Within PET-MAD-S 1.6 (machine-learned potential), K5CuSbAs [R3m, rhombohedral] is found to have a formation energy per atom of -0.49 eV atom⁻¹.